α-Al<sub>2</sub>O<sub>3</sub>(1-102) after hydroxylation, with 4.1 OH/nm² in terminal and 4.1 OH/nm² in bridging positions, surface Al atom (bonded to 5 O, and to N of the adsorbate; 1.6 Å below the adsorbate-free surface's top heavy atom) beside intact adsorbed pyridine, adsorption density 0.82 nm⁻² / r2SCAN ΔSCF on r2SCAN+rVV10 geometries (remark: its calibration, in a metal, may not carry over) / binding energy E<sub>b</sub> of the aluminum 2p3/2 level with respect to the vacuum level of the surface without adsorbates (calibrated to one measured line): 79.07 eV